LaZn5Ga7 intermetallic (Imm2, No. 44) by r2SCAN => imaginary part of the interband dielectric function at 0.5 eV 203, imaginary part of the interband dielectric function at 0.75 eV 114, imaginary part of the interband dielectric function at 1 eV 83, imaginary part of the interband dielectric function at 1.25 eV 70, imaginary part of the interband dielectric function at 1.5 eV 47, imaginary part of the interband dielectric function at 2 eV 28
Ta2VIr intermetallic (P42/mmc, No. 131) by r2SCAN => imaginary part of the interband dielectric function at 3 eV 18, imaginary part of the interband dielectric function at 5 eV 9.1